r2SCAN run on TaCu5 (space group C2/m) finished: density ρ = 10.87 g cm⁻³, average nearest-neighbor distance ⟨dNN⟩ = 2.533 Å, lattice constant a = 8.791 Å, unit cell dimension b = 2.656 Å, cell parameter along the c axis = 7.120 Å, lattice angle β of the conventional cell = 113.6 °
PBEsol run on GeSnSTe (space group P21/m) finished: density ρ = 5.902 g cm⁻³, average nearest-neighbor distance ⟨dNN⟩ = 2.725 Å, lattice constant a = 6.937 Å, unit cell dimension b = 4.108 Å, cell parameter along the c axis = 7.375 Å, lattice angle β of the conventional cell = 110.0 °
r2SCAN run on Hf4MoN3 (space group P63/mmc) finished: density ρ = 13.13 g cm⁻³, average nearest-neighbor distance ⟨dNN⟩ = 2.329 Å, lattice constant a = 3.176 Å, cell parameter along the c axis = 24.68 Å, average distance from the Hf site to its first coordination shell = 2.262 Å
PBEsol run on LuNiIn2 (space group Cmcm) finished: density ρ = 9.891 g cm⁻³, average nearest-neighbor distance ⟨dNN⟩ = 2.682 Å, lattice constant a = 4.203 Å, unit cell dimension b = 10.16 Å, cell parameter along the c axis = 7.289 Å, ⟨d⟩ from the Lu site to its 13 NNs = 3.182 Å
r2SCAN run on BaZnSn3 (space group I4mm) finished: density ρ = 6.456 g cm⁻³, average nearest-neighbor distance ⟨dNN⟩ = 2.948 Å, lattice constant a = 5.172 Å, cell parameter along the c axis = 10.75 Å, ⟨d⟩ from the Zn site to its 5 NNs = 2.792 Å
r2SCAN run on BaMn4O7 (space group P63/m) (remark: not the ground state) finished: density ρ = 4.906 g cm⁻³, average nearest-neighbor distance ⟨dNN⟩ = 2.010 Å, lattice constant a = 5.094 Å, cell parameter along the c axis = 14.13 Å, average distance from the Mn site to its first coordination shell = 1.946 Å
r2SCAN run on rhombohedral perovskite LAO finished: density ρ = 6.530 g cm⁻³, average nearest-neighbor distance ⟨dNN⟩ = 2.025 Å, lattice constant a = 5.364 Å, cell parameter along the c axis = 13.10 Å, ⟨d⟩ from the Al site to its 6 NNs = 1.901 Å [experiment: density 6.532 g/cm³ (perovskite, from unit-cell volume), a = 3.78 Å (perovskite)]
r2SCAN run on Ta2MnPt9 (space group P4/mmm) finished: density ρ = 19.41 g cm⁻³, average nearest-neighbor distance ⟨dNN⟩ = 2.743 Å, lattice constant a = 3.964 Å, cell parameter along the c axis = 11.83 Å, ⟨d⟩ from the Ta site to its 12 NNs = 2.789 Å
PBEsol run on Sr2NiO4 (space group I4/mmm), AFM, alternating (101) planes finished: density ρ = 5.632 g cm⁻³, average nearest-neighbor distance ⟨dNN⟩ = 2.065 Å
r2SCAN run on RhCuAl3 (space group I4mm) finished: density ρ = 5.998 g cm⁻³, average nearest-neighbor distance ⟨dNN⟩ = 2.570 Å, lattice constant a = 3.146 Å, cell parameter along the c axis = 13.84 Å, ⟨d⟩ from the Rh site to its 14 NNs = 2.787 Å
r2SCAN run on Ca4Ni4AlCd (space group Pmmm) finished: density ρ = 4.390 g cm⁻³, average nearest-neighbor distance ⟨dNN⟩ = 2.658 Å, lattice constant a = 4.102 Å, unit cell dimension b = 5.538 Å, cell parameter along the c axis = 8.901 Å, average distance from the Ni site to its first coordination shell = 2.779 Å
r2SCAN+D3(BJ) run on NiS2 (space group P63mc) finished: density ρ = 4.219 g cm⁻³, average nearest-neighbor distance ⟨dNN⟩ = 2.245 Å, lattice constant a = 3.323 Å, cell parameter along the c axis = 10.11 Å, ⟨d⟩ from the S site to its 3 NNs = 2.246 Å [experiment: NiS2 (vaesite, Pa-3): density 4.45 g/cm³ (calculated from X-ray cell)]
HSE06 run on Pb3Nb2O8 (space group R-3m) finished: density ρ = 7.324 g cm⁻³, average nearest-neighbor distance ⟨dNN⟩ = 1.983 Å, lattice constant a = 6.058 Å, cell parameter along the c axis = 20.02 Å, average distance from the Pb site to its first coordination shell = 2.540 Å
r2SCAN run on TaTiCo4Mo2 (space group P-4m2) finished: density ρ = 10.50 g cm⁻³, average nearest-neighbor distance ⟨dNN⟩ = 2.549 Å, lattice constant a = 4.184 Å, cell parameter along the c axis = 5.928 Å, ⟨d⟩ from the Ti site to its 8 NNs = 2.545 Å
r2SCAN run on LuVN2 (space group P63/mmc) finished: density ρ = 9.895 g cm⁻³, average nearest-neighbor distance ⟨dNN⟩ = 2.172 Å, lattice constant a = 3.057 Å, cell parameter along the c axis = 10.53 Å, ⟨d⟩ from the V site to its 6 NNs = 2.140 Å
HSE06 run on Pb2ZnF6 (space group I4/mmm) finished: density ρ = 7.741 g cm⁻³, average nearest-neighbor distance ⟨dNN⟩ = 2.225 Å, lattice constant a = 3.990 Å